Computed values

We ran r2SCAN + T-matrix and Boltzmann transport on indium substituting for carbon in 4H-silicon carbide in P6_3mc (4H phase, defect on the C h site, charge state -1, without free-carrier scattering, orientationally averaged) (remark: this method missed its lab check on dopants that give free carriers; the defect's scattering is probably a little low) and found that its defect concentration for a 10% reduction in lattice thermal conductivity at 300 K is 1.3e+18 cm⁻³ and its defect concentration for a 50% reduction in lattice thermal conductivity at 300 K is 3.4e+19 cm⁻³.